Calculated properties

Pb2ZrTiO6 (R3m), interstitial As | DD-RSH-CAM (remark: a lower state may be missing; this method missed its lab check) | (+2/+3) CTL above the VBM: 2.76 eV | (+2/+3) CTL below the CBM: 1.62 eV
gaseous CuCp(C2H4)⁺, doublet, cation of: (cyclopentadienyl)(ethylene)copper | ωB97X-D3(BJ) | Hirshfeld charge on Cu: 0.52 e | Hirshfeld charge of the cyclopentadienyl ligand: 0.30 e | sum of Hirshfeld atomic charges over the ethylene ligand: 0.18 e | unpaired spin population on copper from Hirshfeld analysis: 0.20 | total Hirshfeld spin population of the C5H5 fragment: 0.79 | Hirshfeld spin population on the ethylene ligand: 0.01
reactant complex of the gas-phase oxidative addition Ru(PhEt) + NH3 → RuH(PhEt)(NH2), triplet; PhEt: ethylbenzene | ωB97X-D3(BJ) (ωB97X-V for some structures) | ΔS(298 K, 1 bar) relative to separated reactants: -131.8 J/(mol K)
amorphous Ga-Zn-O with Ga:Zn = 1:2, O atom (bonded to 1 Ga and 2 Zn; 3.78 Å from the defect) at an O vacancy (charge +2; the missing O was bonded to 1 Ga and 3 Zn; nearest metals Ga at 2.1 Å, Zn at 2.2 Å, Zn at 2.4 Å, Zn at 3.1 Å and Zn at 3.1 Å) | LAK on r2SCAN geometries (remark: such values missed their lab check; a learned potential made the glass; the sign means little, as η is near 1) | oxygen-17 quadrupolar coupling C_Q: -4.41 MHz
gas-phase reaction RuCp2 + SiCl(OSiH3)3 → RuCpCl + Si(OSiH3)3(cyclo[CHCHCHCHCH]), second reactant: a molecular model of a chloride; surface modeled: silica | PBE0-D3(BJ)//ωB97X-D3(BJ) (remark: not checked against measurements) | molar reaction enthalpy ΔrH at T = 298 K: 258.2 kJ mol⁻¹
gaseous BrF4⁺, singlet, cation of: bromine tetrafluoride | ωB97X-D3(BJ) | Hirshfeld charge on Br: 1.05 e | lowest Hirshfeld (stockholder) charge at any one fluorine centre: -0.07 e | maximum F partial atomic charge (Hirshfeld): 0.04 e
MoCl5(ads) → MoCl4(ads) + Cl(ads) on Mo(110) at a CH3 precoverage of 3.6 nm⁻², 1.12 nm² cell | optB88-vdW//rev-vdW-DF2 (remark: the same calculation in rev-vdW-DF2 missed its lab check on clean surfaces' barriers; the saddle has no imaginary mode on a rigid slab; the layer rearranges into a higher form than its reference, and a lower one may exist; the clean surface's value is doubtful) | TS energy shift, covered minus clean surface, gas-referenced: 0.22 eV
the gas-phase reaction Si(NHtBu)4 → Si(NHtBu)3 + NHtBu | ωB97M(2)//PBE0-D3(BJ) (remark: not checked against measurements) | bond dissociation enthalpy, ΔH_298: 435.7 kJ mol⁻¹
diamond-cubic Ge (Fd-3m), interstitial B, with the pure elements as reservoirs | HSE06 hybrid DFT (remark: an unsure finite-size correction; a lower state may be missing; the guest may have taken a host atom's site; not checked against measurements) | formation energy ΔEf with the Fermi level at the center of the bandgap: 4.14 eV | most stable charge state with the Fermi level at midgap: 1 e | formation energy E_f of the defect with charge +1 for a Fermi level at the top of the valence band: 3.77 eV
amorphous SiO2 with a surface OH density of 4.1 nm⁻², band of the symmetric C-H stretch of CH3 bonded to Si (2 modes per cell) at the reacting site before the step O-H* + O-SiMe2(NMe2)* → (O)2SiMe2* + HNMe2 (earlier: SiMe2(NMe2)2 binds at O-H and loses NMe2 as HNMe2), 1.5 nm² cell | r2SCAN+rVV10 (remark: not checked against measurements; one small patch, and a learned potential made the glass) | absolute IR intensity A per cell (E-field perpendicular to the surface): 5.4 km/mol
reaction Ru(dmbd)(CO)3* → Ru(CO)3* + dmbd* on Ru(0001) precovered with 5.0 O per nm², 1.59 nm² cell, dmbd: 2,3-dimethylbutadiene | optB88-vdW//rev-vdW-DF2 (remark: the same calculation in rev-vdW-DF2 missed its lab check on clean surfaces' barriers; the layer rearranges into a higher form than its reference, and a lower one may exist; a lower path may have been missed; only an estimate, as no saddle converged; further bonds break past the saddle) | activation energy from the adsorbed reactant: 2.11 eV | transition-state energy relative to the gas-phase reactant: -0.65 eV
reaction Cu(dmap)* → Cu* + dmap* on Al-terminated θ-CuAl2(001), dmap: 1-dimethylamino-2-propoxide | harmonic transition-state theory on rev-vdW-DF2 (remark: this method missed its lab check on barriers; the surface itself rearranges; the saddle has no imaginary mode on a rigid slab) | log10(k_rev/s⁻¹) at 300 °C, per site at unit coverages: 7.8
aqueous conversion of [In(C5H5N)(H2O)5]³⁺ (octahedral, singlet, ligand bound by 1 ring N) to [In(C5H5N)(H2O)6]³⁺ (pentagonal bipyramidal, singlet, ligand bound by 1 ring N), balanced by liquid water; ligand, in any protonation state: pyridine | r2SCAN-D4/SMD//B3LYP-D4 with no outer waters (remark: not checked against measurements) | standard-state Gibbs free energy change (25 °C): 15.3 kJ mol⁻¹
amorphous Al2O3 with 7.2 OH per nm², surface O atom (bonded to Al, and to Ta of the adsorbate; level with the adsorbate-free surface's top heavy atom) beside intact adsorbed TaCl5, coverage 0.90 per nm² | r2SCAN+rVV10 (remark: one small patch, and a learned potential made the glass; the surface is metastable, as it has a lower form; a bond of the surface opens) | internuclear distance of the oxygen-aluminum bond: 1.74 Å | O–Ta(ads) bond length: 1.84 Å
hydroxylated (-111)-oriented monoclinic ZrO2 with 4.5 bridging OH nm⁻², plus 1.5 adsorbed HF nm⁻², 1.33 nm² cell | r2SCAN+rVV10 (remark: a rebuilt layer, which a real surface needn't reach) | valence band edge of the slab, referenced to the vacuum level: -6.59 eV | CBM of the slab vs. vacuum: -2.21 eV
silylation channel of the gas-phase WOF4 + Si2H6 reaction leading to WO(SiH3)F3 + SiH3F | ωB97M-V//ωB97X-D3(BJ) (remark: not checked against measurements; DFT didn't confirm the whole path; part of the path wasn't followed, so the barrier may be higher) | enthalpy of activation at 298 K measured from the separated reactants along the singlet path: 132.4 kJ mol⁻¹
MnP-type RhSi | RPBE (remark: not checked against measurements) | spin-summed Fermi surface area: 10.3 Å⁻² | average carrier speed at the Fermi level: 3.35 ×10⁵ m/s | electronic density of states at the Fermi energy, N(EF): 0.301 states/(eV atom)
C40 MoSi2, arsenic incorporated on the silicon sublattice, with the pure elements as reservoirs | rev-vdW-DF2 with HSE06 band edges (remark: an unsure finite-size correction; not checked against measurements) | formation energy ΔEf with the Fermi level at the center of the bandgap: 1.60 eV | most stable charge state with the Fermi level at midgap: 1 e
the gas-phase ion-pair formation e⁻ + SiBr(NMe2)2 → Si(NMe2)2⁺ + Br⁻ + e⁻ | PBE0-D3(BJ)//ωB97X-D3(BJ) (remark: not checked against measurements) | thermochemical threshold Eth(0 K): 6.49 eV
*CH3C(O)CHC(CH2)O + *O → *CH2C(O)CHC(CH2)O + *OH on Rh(111) | harmonic transition-state theory on RPBE//rev-vdW-DF2 (remark: the barrier may be too low, as DFT didn't follow the whole path) | lg(kf/s⁻¹) at 200 °C, site-normalised, unit coverages: 2.4 | lg(kf/s⁻¹) at 300 °C, site-normalised, unit coverages: 4.0 | lg(kf/s⁻¹) at 400 °C, site-normalised, unit coverages: 5.2 | log10(k_rev/s⁻¹) at 300 °C, per site at unit coverages: 6.2
clean Ir(111), Al atom (bonded to 2 C, and to 3 Ir of the surface) of intact adsorbed AlEt3, coverage 0.98 per nm² | r2SCAN+rVV10 (remark: partly dissociated, with a bond stretched by over 18%) | distance from Al to its nearest bonded C neighbour: 1.97 Å | max. Al-C bond distance: 2.36 Å | minimum Al–Ir bond distance to the substrate: 2.43 Å | d_max(Al–Ir) to the surface: 2.54 Å | Δz above the uppermost heavy atom of the adsorbate-free surface: 2.0 Å
amorphous WO3 with 4.1 OH/nm² (model of the native oxide on W), reaction O-H* + MoOCl4 → O-MoCl4(OH)*, 1.46 nm² cell, gas at 10 Pa | transition-state theory on HSE06-D3(BJ)//r2SCAN+rVV10 (remark: r2SCAN+rVV10 missed its lab check on sticking probabilities; one patch of a glass that a learned potential made; other bonds change too; the product can fall back, so it assumes a further step that takes 1 s; the saddle may be that of another motion; with estimated vibrations) | log10 of the net turnover frequency in s⁻¹ at 150 °C, neglecting competing reactions: -10.6 | log10 of the net turnover frequency in s⁻¹ at 250 °C, neglecting competing reactions: -11.2 | log10 of the net turnover frequency in s⁻¹ at 350 °C, neglecting competing reactions: -11.7 | log10 of the net turnover frequency in s⁻¹ at 450 °C, neglecting competing reactions: -12.1
clean Co(0001), C atom (in C2H6N; bonded to 3 H and N; one of 2 alike) of the adsorbed product of the step SiMe3* → SiMe2* + Me* (earlier: SiMe3(NMe2) dissociates at its bond to NMe2), coverage 1.19 per nm² | r2SCAN+rVV10 (remark: the product may have lower forms) | internuclear distance of the carbon-hydrogen bond: 1.10 Å | internuclear distance of the carbon-nitrogen bond: 1.47 Å | Δz above the uppermost heavy atom of the adsorbate-free surface: 2.6 Å
an isolated pair of neutral Be and Se atoms, lowest electronic state found, spin-unrestricted | scalar-relativistic r2SCAN (remark: spin-contaminated, so the true ground state's may differ) | number of unpaired electrons (nα − nβ) at r = 0.125 Å: 0.00